First-principles data

rock salt-type AlN:Ga,Y (16.7% Ga, 16.7% Y, relative to all cations), zero stress, one Al$_{32}$Ga$_8$Y$_8$N$_{48}$ special quasirandom structure (SQS) by r2SCAN+rVV10 → effective CN of Al 5.6, mean bond distance of Al to its bonded neighbours 2.059 Å, effective CN of Y 5.9, mean bond distance of Y to its bonded neighbours 2.273 Å, effective CN of Ga 5.3, mean bond distance of Ga to its bonded neighbours 2.095 Å
Cl_O defect in a-In-Zn-O (In/Zn = 1/1), site mean by HSE06 (relaxed in HSE06) (remark: a learned potential made the glass; not checked against measurements; a lower hop is often missed; one hop doesn't show how mobile it is) → minimum migration barrier for a single Cl hop in the +1 charge state 2.10 eV
bare AlN (10-10) substrate, F atom (bonded to C, and to Al of the surface) of intact adsorbed octafluorocyclobutane, coverage 1.08 × 10¹⁴ cm⁻² by HSE06 ΔSCF on r2SCAN+rVV10 geometries (remark: not checked against measurements; less sure, as electrons probably drifted into a level that the hole pulls down) → ΔBE(F 1s) vs. F bonded to C in C$_4$F$_8$(g) -0.33 eV
an O vacancy in amorphous In-Sb oxide (In:Sb = 5:1), mean over sites by r2SCAN + transition-state theory (remark: a learned potential made the glass; not checked against measurements) → log10(k/s⁻¹) for the lowest-barrier vacancy jump at 100 °C, q = +2 6.2, log10(k/s⁻¹) for the lowest-barrier vacancy jump at 250 °C, q = +2 8.2, log10(k/s⁻¹) for the lowest-barrier vacancy jump at 400 °C, q = +2 9.2